Crystal, Symmetry, System, Functional, Remark, Result
ZnInGaO4, R3m, "Ta on Zn's site, ordered model, charge +3, no free-carrier scattering, 1e20 defects/cm³, averaged over directions", PBEsol (partly with r2SCAN force constants) + T-matrix and Boltzmann transport, "the same calculation in r2SCAN missed its lab check on dopants that give free carriers; the defect's scattering is probably a little low; the real, disordered material conducts heat much less well", "lattice thermal conductivity (T = 300 K, boundary mean free path Λ_b = 20 nm) 4.25 W/(m K); lattice thermal conductivity (T = 300 K, boundary mean free path Λ_b = 100 nm) 6.57 W/(m K); lattice thermal conductivity (T = 300 K, boundary mean free path Λ_b = 1000 nm) 10.6 W/(m K)"
4H-CSi, -, "Zn_Si, 4H phase, Si h-site, charge q = 0, 2 unpaired spins, defect density 1e20 cm⁻³", PBEsol (partly with r2SCAN force constants) + T-matrix and Boltzmann transport, "the same calculation in r2SCAN missed its lab check; leaves out scattering by the defect's spin or reorientation; rough, as its electronic state depends on the k-points; sensitive to a small gap between the defect's levels", phonon thermal conductivity normal to the c-axis at 300 K 170 W/(m K); κ_ph(300 K) along c 157 W/(m K)
zinc-blende AlAs, F-43m, "La on Al's site, neutral, 1e20 defects/cm³", r2SCAN + T-matrix and Boltzmann transport, this method missed its lab check, "lattice thermal conductivity (T = 300 K, boundary mean free path Λ_b = 20 nm) 6.81 W/(m K); lattice thermal conductivity (T = 300 K, boundary mean free path Λ_b = 100 nm) 13.3 W/(m K); lattice thermal conductivity (T = 300 K, boundary mean free path Λ_b = 1000 nm) 19.5 W/(m K)"
MgO, Fm-3m, "Cr on Mg's site, charge +1, 3 unpaired electrons, no free-carrier scattering, 1e20 defects/cm³", r2SCAN + T-matrix and Boltzmann transport, this method missed its lab check on dopants that give free carriers; the defect's scattering is probably a little low; leaves out scattering by the defect's spin or reorientation, "lattice thermal conductivity (T = 300 K, boundary mean free path Λ_b = 20 nm) 18.3 W/(m K); lattice thermal conductivity (T = 300 K, boundary mean free path Λ_b = 100 nm) 29.7 W/(m K); lattice thermal conductivity (T = 300 K, boundary mean free path Λ_b = 1000 nm) 40.3 W/(m K)"
beta-N₄Si₃, -, "As_Si, defect charge -1, off-center As resembling an interstitial next to a vacancy, scattering by free carriers excluded, 1e20 defects per cm³, mean over crystal directions", HSE06 (partly with r2SCAN force constants) + T-matrix and Boltzmann transport, the same calculation in r2SCAN missed its lab check on dopants that give free carriers; the defect's scattering is probably a little low; may not be converged in the phonon mesh; this method makes the pure crystal's conductivity far too high, lattice thermal conductivity κ_L at 300 K including only the force-constant perturbation of the defect 106 W/(m K)
diamond (C), -, "Cl_C, charge state +2, 1 unpaired electron, free-carrier scattering neglected, defect concentration 1 × 10²⁰ cm⁻³", PBEsol (partly with r2SCAN force constants) + T-matrix and Boltzmann transport, "the same calculation in r2SCAN missed its lab check on dopants that give free carriers; leaves out scattering by the defect's spin or reorientation; from a small supercell, whose images affect the defect strongly; the force constants are rough", lattice thermal conductivity at 300 K with defect scattering from the mass difference only 893 W/(m K); lattice thermal conductivity κ_L at 300 K including only the force-constant perturbation of the defect 526 W/(m K)
corundum-type Ga₂O₃, -, "Mo_Ga, 1E20 defects/cc, defect charge +3, free-carrier scattering off", r2SCAN + T-matrix and Boltzmann transport, this method missed its lab check on dopants that give free carriers; the defect's scattering is probably a little low; the change in the bonds probably reaches beyond the atoms calculated, phonon thermal conductivity normal to the c-axis at 300 K 13.1 W/(m K); κ_ph(300 K) along c 14.0 W/(m K)
wurtzite OZn, -, "S_O, neutral defects, 1 × 10²⁰ cm⁻³, directionally averaged", PBEsol (partly with r2SCAN force constants) + T-matrix and Boltzmann transport, the same calculation in r2SCAN missed its lab check, lattice thermal conductivity at 300 K with defect scattering from the mass difference only 45.9 W/(m K); lattice thermal conductivity κ_L at 300 K including only the force-constant perturbation of the defect 39.6 W/(m K)
wurtzite AlN, P63mc, "Mo on Al's site, charge +3, no free-carrier scattering, 1e20 defects/cm³, averaged over directions", HSE06 (partly with r2SCAN force constants) + T-matrix and Boltzmann transport, "the same calculation in r2SCAN missed its lab check on dopants that give free carriers; the defect's scattering is probably a little low; from a small supercell, whose images affect the defect strongly", lattice thermal conductivity κ_L at 300 K including only the force-constant perturbation of the defect 200 W/(m K)
diamond cubic Si, -, "Nb_Si, defect density 1e20 cm-3, -1 charge state, 2 unpaired spins, electron-phonon scattering not included", r2SCAN + T-matrix and Boltzmann transport, this method missed its lab check on dopants that give free carriers; leaves out scattering by the defect's spin or reorientation, lattice thermal conductivity at 300 K with defect scattering from the mass difference only 88.9 W/(m K); lattice thermal conductivity κ_L at 300 K including only the force-constant perturbation of the defect 91.8 W/(m K)
wurtzite GaN, -, "Be_Ga, -1 charge state, 1 × 10²⁰ defects per cm³, excluding scattering by free carriers, isotropic average", r2SCAN + T-matrix and Boltzmann transport, this method missed its lab check on dopants that give free carriers; the defect's scattering is probably a little low, "lattice thermal conductivity (T = 300 K, boundary mean free path Λ_b = 20 nm) 17.4 W/(m K); lattice thermal conductivity (T = 300 K, boundary mean free path Λ_b = 100 nm) 41.6 W/(m K); lattice thermal conductivity (T = 300 K, boundary mean free path Λ_b = 1000 nm) 89.4 W/(m K)"
bixbyite In₂O₃, -, "Rh_In, neutral defect on the S₆ indium site", HSE06 (partly with r2SCAN force constants) + T-matrix and Boltzmann transport, the same calculation in r2SCAN missed its lab check, "phonon thermal conductivity at 300 K and a defect density of 1 × 10¹⁷ cm⁻³ 12.8 W/(m K); lattice thermal conductivity κ_L (300 K, 1e18 defects/cm³) 12.8 W/(m K); phonon contribution to the thermal conductivity at 300 K with 1 × 10¹⁹ defects per cm³ 12.7 W/(m K); κ_latt(300 K) at a defect concentration of 1×10²⁰ cm⁻³ 12.4 W/(m K); lattice thermal conductivity κ_L (300 K, 1e21 defects/cm³) 10.3 W/(m K)"
cubic GaP, -, "Oᵢ, charge q = 0, n_def = 1×10²⁰ cm⁻³", HSE06 (partly with r2SCAN force constants) + T-matrix and Boltzmann transport, "the same calculation in r2SCAN missed its lab check; rough, as an atom is too loosely held to be harmonic", lattice thermal conductivity at 300 K with defect scattering from force-constant changes only (defect mass neglected) 52.3 W/(m K)
α-Al2O3, R-3c, "C on Al's site, charge +1, C relaxed off the site, no free-carrier scattering, averaged over directions", HSE06 (partly with r2SCAN force constants) + T-matrix and Boltzmann transport, the same calculation in r2SCAN missed its lab check on dopants that give free carriers; the defect's scattering is probably a little low, "phonon thermal conductivity at 300 K and a defect density of 1 × 10¹⁷ cm⁻³ 37.3 W/(m K); lattice thermal conductivity κ_L (300 K, 1e18 defects/cm³) 37.2 W/(m K); phonon contribution to the thermal conductivity at 300 K with 1 × 10¹⁹ defects per cm³ 36.0 W/(m K); κ_latt(300 K) at a defect concentration of 1×10²⁰ cm⁻³ 28.9 W/(m K); lattice thermal conductivity κ_L (300 K, 1e21 defects/cm³) 15.4 W/(m K)"
c-AsB, -, "Feᵢ, neutral defect with 2 unpaired electrons", HSE06 (partly with r2SCAN force constants) + T-matrix and Boltzmann transport, "the same calculation in r2SCAN missed its lab check; leaves out scattering by the defect's spin or reorientation; from a small supercell, whose images affect the defect strongly", "phonon thermal conductivity at 300 K and a defect density of 1 × 10¹⁷ cm⁻³ 1570 W/(m K); lattice thermal conductivity κ_L (300 K, 1e18 defects/cm³) 1230 W/(m K); phonon contribution to the thermal conductivity at 300 K with 1 × 10¹⁹ defects per cm³ 496 W/(m K); κ_latt(300 K) at a defect concentration of 1×10²⁰ cm⁻³ 152 W/(m K); lattice thermal conductivity κ_L (300 K, 1e21 defects/cm³) 61.8 W/(m K)"
monoclinic HfO₂, P2₁/c, "Hᵢ, defects of charge -1, no scattering by free electrons or holes, mean over crystal directions", r2SCAN + T-matrix and Boltzmann transport, this method missed its lab check on dopants that give free carriers; the defect's scattering is probably a little low; the host's anharmonic force constants fit less well than usual, "phonon thermal conductivity at 300 K and a defect density of 1 × 10¹⁷ cm⁻³ 13.0 W/(m K); lattice thermal conductivity κ_L (300 K, 1e18 defects/cm³) 13.0 W/(m K); phonon contribution to the thermal conductivity at 300 K with 1 × 10¹⁹ defects per cm³ 12.8 W/(m K); κ_latt(300 K) at a defect concentration of 1×10²⁰ cm⁻³ 11.5 W/(m K); lattice thermal conductivity κ_L (300 K, 1e21 defects/cm³) 7.13 W/(m K)"